Calculated properties

Q: What does r²SCAN give for diffusion of the pair of substitutional Sn and a vacancy on Si sites along the (011) twin boundary in C54 TiSi2 (with a the shortest axis and c the longest) (remark: not checked against measurements)?
A: The energy change on moving the defect from bulk TiSi2 to the boundary (negative if energetically favourable) is -0.98 eV.

Q: What does GGA-PBEsol give for diffusion of the Si vacancy along the coincidence interface of C54 TiSi2(001) with Ta-terminated WC-type TaN(0001) (matched at 7:19 surface cells, rotated by 4.2°, TaN strained by -1.2% and -1.8%, with a the shortest axis and c the longest) (remark: the same calculation in r2SCAN missed its lab check; an idealized interface)?
A: The energy change on moving the defect from bulk TiSi2 to the boundary (negative if energetically favourable) is -1.00 eV.